First-principles data

Within r2SCAN on r2SCAN+rVV10 geometries, a free-standing (110) film of 8 cation layers cut from polar orthorhombic (Pca21) HfO2 (polar axis c, with 1 H2O taken up on each face per 36 Å² cell) (remark: the same calculation in r2SCAN+rVV10 missed its lab check) is found to have a surface energy (mean of both faces, relative to the crystal and free H2O at 0 K) of 0.82 J/m² and an energy change from the bare film (per H2O taken up, negative if favorable) of -2.280 eV.

Within rev-vdW-DF2, BuSH adsorbed on bare Cu(111) (intact molecule, surface coverage 1.14 nm^-2) is found to have a shortest bond from adsorbate S to surface Cu of 2.37 Å.

A metal with a share of the trapped electrons at an O vacancy holding one H (charge -1; with two electrons trapped on metals) in low-density amorphous InGaZnO₄ (4.75 g/cm³) was studied in HSE06 ΔSCF on r2SCAN geometries (remark: not checked against measurements; a learned potential made the glass; some sites may ionize in a larger cell; some sites aren't minima in HSE06; most sites are probably less stable than at charge +1), where its scatter (1σ) of the core-level Ga 2p binding-energy shift (over 5 sites where that is Ga) equals 0.45 eV.

the surface reaction cyclo[CCCCHCH](a) → CCHCHCC(a) on the Ru(10-15) facet was studied in rev-vdW-DF2 (remark: not checked against measurements), where its reaction energy (each species adsorbed separately) equals -1.17 eV.

Within r2SCAN+rVV10, tetragonal (P42/nmc) HfO₂ with Zr on 75% of the cation sites, the dopants occupying adjacent cation planes in turn, normal to the b axis of the polar phase (supercell of Zr₂₄Hf₈O₆₄, σ_ij = 0 for all components) is found to have a mean Bader charge of Zr of 2.70 e, a mean Bader charge of Hf of 2.74 e and a mean Bader charge of O of -1.35 e.

Within transition-state theory on HSE06-D3(BJ)//r2SCAN+rVV10, GaCl3 adsorbed on a full inhibitor layer of (dimethylamino)trimethylsilane (bound by SiMe3(NMe2) + H* → SiC3H9* + C2H7N; 2.7 per nm²) on amorphous Al₂O₃ surface with an OH density of 7.2 nm⁻² (surface cell area 1.11 nm², p = 10 Pa) (remark: not checked against measurements; one patch of a glass that a learned potential made; the slab has a lower form; with estimated vibrations) is found to have a log10 of the equilibrium fractional coverage by the intact molecule, ignoring reactions (250 °C) of -0.5.

Within PBEsol on rescaled r2SCAN geometries, an isolated [110] wire in vacuum, 1.24 nm in diameter, of Ir (space group Fm-3m, cubic) (periodic cell containing 23 atoms) (remark: not checked against measurements) is found to have an excess energy over the bulk crystal (0 K) of 0.902 eV/atom and an excess energy per nominal surface area (0 K) of 3.16 J/m².

Within binary-encounter-Bethe (BEB) theory on Hartree-Fock orbitals with an ωB97M-V threshold, gaseous InHMe (name: hydrido(methyl)indium) (remark: not checked against measurements) is found to have a total electron-impact ionization cross section at 50 eV of 7.74 Å², a total electron-impact ionization cross section at 70 eV of 7.99 Å², a total electron-impact ionization cross section at 100 eV of 7.66 Å², a total electron-impact ionization cross section at 200 eV of 6.09 Å², a total electron-impact ionization cross section at 500 eV of 3.67 Å² and a total electron-impact ionization cross section at 1000 eV of 2.26 Å².

Within r2SCAN-D4/SMD//B3LYP-D4, the aqueous Si etch reaction in which water assisted by the F⁻ ion splits the Si-Si bond of the model cluster Si(SiH₃)₂(OH)-SiH₃ (3 additional explicit water molecules, 1 M etchant, direct pathway without adduct formation) (remark: this method missed its lab check) is found to have a Gibbs energy barrier at 25 °C (largest rise from the reactants or any minimum reached first) of 85.0 kJ/mol and a log10 of the Eyring rate per bond in s⁻¹ (25 °C, 1 mol/L of etchant) of -2.1.

Within ωB97M-V//ωB97X-D3(BJ), AsI₂⁺ formation from gaseous AsI₃⁺ by neutral loss of I (remark: not checked against measurements) is found to have a dissociation energy at 0 K of 0.92 eV.

Slip by 1/6[11-2] on (111) in Au (space group Fm-3m) (under 2% tensile biaxial strain in the plane) was studied in PBEsol on r2SCAN geometries (remark: not checked against measurements), where its unstable stacking fault energy (relaxed only along the normal) equals 149 mJ/m² and its fault energy after the whole slip (relaxed only along the normal) equals 72.4 mJ/m².

The F-Mg pair (F_O–Mg_Si) in quartz (SiO₂) (space group P3₂21, trigonal) (charge 0, spin 1/2, about C1 symmetry, nucleus: O with 1 Si at 1.57 Å and 1 Mg at 1.82 Å, 2.97 Å from the atom with the most spin) was studied in HSE06 hybrid DFT (remark: HSE06, which gave the structure, may spread the hole too far), where its isotropic ¹⁷O hyperfine coupling a equals -5.12 MHz, its axial ¹⁷O hyperfine coupling b (A∥ = a + 2b) equals -5.64 MHz, its quadrupole coupling eQVzz/h of ¹⁷O equals -2.53 MHz, its field-gradient asymmetry η equals 0.07, its net spin on the atom (in its Voronoi cell) equals 0.034 electrons and its net s spin on the atom (in its PAW sphere) equals 0.001 electrons.

Within r2SCAN meta-GGA, R3m-phase InGaZnO₄ doped on the Ga site at Ce/(Ce + Ga) = 11.1 at.% (1.4×10²¹ Ce atoms/cm³) (layered Ga/Zn ordering, periodically repeated neutral impurities, r2SCAN lattice of the pure host crystal, spin-orbit coupling not included) (remark: not checked against measurements; dopant states pin the Fermi level, so the carrier count is an estimate) is found to have a mean energy of the second-lowest majority-spin Ce f level in the conduction band (above the valence band edge) of 3.44 eV, a bottom of the second-lowest majority-spin Ce f level in the conduction band (above the valence band edge) of 3.28 eV, a top of the second-lowest majority-spin Ce f level in the conduction band (above the valence band edge) of 3.76 eV, a filling of the second-lowest majority-spin Ce f level in the conduction band of 0.0 % and a share on Ce of the second-lowest majority-spin Ce f level in the conduction band of 93 %.

Within optB88-vdW//rev-vdW-DF2, SiHN(CH₃)₂* → N(CH₃)₂* + SiH* on Si-terminated NiSi₂(111) (remark: not checked against measurements) is found to have a reaction energy (each species adsorbed separately) of -0.01 eV.

Within RPBE//rev-vdW-DF2, the reaction TaBr5(g) + 9/2 SiH3N(CH3)2(g) → TaSi2(s) + 9/2 CH3NCH2(g) + 5/2 SiBr2(g) + 9 H2(g) (remark: this method missed its lab check, putting depositions too far uphill) is found to have an electronic reaction energy of 7.37 eV, a reaction free energy with each gas at 1 bar (200 °C) of -0.25 eV, a reaction free energy with each gas at 1 bar (300 °C) of -1.59 eV and a reaction free energy with each gas at 1 bar (400 °C) of -2.95 eV.

gaseous CS2⁻ (doublet, anion of: carbon disulfide) was studied in ωB97X-D3(BJ), where its C-S distance (center to ligand) equals 1.624 Å and its S-C-S angle equals 145 degrees.

The reaction SiH2Cl* → SiH2* + Cl* (decomposition of an adsorbed fragment; the group's Cl moves to a surface Si atom that is three or more bonds from its site, and its Si atom bonds to a surface Si atom that is two bonds from its site) at the two atoms of one dimer (Ge-SiH2Cl and Ge-Cl) on otherwise unpassivated Si(001)-(2×1) (cell cross-section 2.36 nm² parallel to the surface) was studied in RPBE//r2SCAN+rVV10 (remark: r2SCAN+rVV10 missed its lab check on barriers; a state with two lone dangling bonds may have a lower, spin-polarized form), where its activation barrier equals 0.81 eV and its reverse barrier equals 1.12 eV.

aqueous [In(NO3)2(H2O)4]⁺ (octahedral, singlet, ligand bound by 2 O; ligand, in any protonation state: nitrate) was studied in B3LYP-D4/C-PCM with 12 explicit outer waters, where its mean bond length from In to the ligand's O equals 2.233 Å, its mean bond length from In to water equals 2.184 Å, its number of hydrogen bonds donated to the outer waters equals 7 and its number of hydrogen bonds accepted from the outer waters equals 6.

Within r2SCAN meta-GGA, the B-vacancy pair (B_Mg–V_O) in magnesium oxide (MgO) (minimum-energy configuration at every charge state) (remark: the supercell may bias an open shell's anisotropy; not checked against measurements) is found to have a slope of the formation energy with tensile biaxial strain in the (001) plane (charge +2, Fermi level at the valence band top, minimum over orientations) of -118 meV/%, a slope of the formation energy with tensile biaxial strain in the (001) plane (charge +2, Fermi level at the valence band top, maximum over orientations) of -70 meV/%, a slope of the formation energy with tensile strain under uniaxial stress along [110] (charge +2, Fermi level at the valence band top, minimum over orientations) of -78 meV/% and a slope of the formation energy with tensile strain under uniaxial stress along [110] (charge +2, Fermi level at the valence band top, maximum over orientations) of -12 meV/%.

Within HSE06 hybrid DFT, an Pt atom at an interstitial site inside a suspended 2H-WSe₂ monolayer is found to have a most stable charge with Fermi level in mid gap of 0.00 e, a highest stable charge of 1 e and a lowest stable charge of -1 e.

an isolated pair of neutral He and Cs atoms (lowest electronic state found, positive if the Cs end is positive) was studied in scalar-relativistic r2SCAN, where its dipole moment (0.1 Å apart) equals 0.64 D, its dipole moment (0.125 Å apart) equals 0.19 D, its dipole moment (0.15 Å apart) equals 1.00 D, its dipole moment (0.2 Å apart) equals 1.05 D, its dipole moment (0.25 Å apart) equals 1.05 D and its dipole moment (0.3 Å apart) equals 1.30 D.

Within ωB97X-D3(BJ), gaseous PS⁺ (singlet, cation of: phosphorus monosulfide) is found to have a Hirshfeld charge on the P atom of 0.66 e and a Hirshfeld charge on the S atom of 0.34 e.

a single F-for-O substitution in an amorphous oxide with cation composition In:Ga:Zn = 1:1:2 (originally fourfold-coordinated O site, 1.98 Å to Zn, 2.11 Å to In, 2.13 Å to Zn, 2.21 Å to In, Fermi level at the bottom of the conduction band, ½F₂ and ½O₂ as references) was studied in HISS (remark: a learned potential made the glass; not checked against measurements; one site in one model), where its formation energy (charge +1) equals -0.39 eV and its formation energy (charge -1) equals 1.53 eV.

the H₃PO₄-assisted Si-N hydrolysis step in aqueous etching of SiCN (modeled by the Si(NH₂)₃-N(CH₃)₂ cluster) (3 extra explicit H2O, [etchant] = 1 M, associative pathway) was studied in ωB97M-V/SMD//B3LYP-D4 (remark: this method missed its lab check; the change with temperature is unreliable; probably overstates the barrier, as another protonated group would leave first; ωB97M-V's Si-N barriers are far below those from measured etch rates), where its Gibbs energy barrier at 80 °C (largest rise from the reactants or any minimum reached first, even off the path) equals 78.6 kJ/mol, its log10 of the Eyring rate per bond in s⁻¹ (80 °C, 1 mol/L of etchant) equals 1.2, its Gibbs energy barrier at 160 °C (largest rise from the reactants or any minimum reached first, even off the path) equals 77.4 kJ/mol and its log10 of the Eyring rate per bond in s⁻¹ (160 °C, 1 mol/L of etchant) equals 3.6.